* Al$_{2}$Ca$_{2}$O$_{5}$ [Pbam], element: O: r²SCAN, initial state alone mean initial-state estimate of the O 1s binding energy 526.56 eV, range of the initial-state estimates of O 1s over the sites 0.20 eV
* B-Nb2O5 [C2/c], element: O: r²SCAN, initial state alone mean initial-state estimate of the O 1s binding energy 526.68 eV, range of the initial-state estimates of O 1s over the sites 0.12 eV